Calculated properties

Compound; System; Theory; Atomic-sphere-projected spin magnetic moment of the hydrogen at 2.28 fs into the trajectory [μ_B]; Atomic-sphere-projected spin magnetic moment of the hydrogen at 5.35 fs into the trajectory [μ_B]; Atomic-sphere-projected spin magnetic moment of the hydrogen at 9.99 fs into the trajectory [μ_B]; Atomic-sphere-projected spin magnetic moment of the hydrogen at 16.62 fs into the trajectory [μ_B]
initially bare Ge(100), with buckled dimers (p(2×2)), then modified (added HF: 1.6 per nm²); recoil ejection of H from the surface, kick along the outward normal to the H atom, which has 1 H-Ge bond to the surface and lies 0.15 Å below the highest atom, 1.28 nm² cell at 0 K, one trajectory after a recoil of 3.278 eV; r2SCAN molecular dynamics; 0.00; 0.00; 0.33; 0.37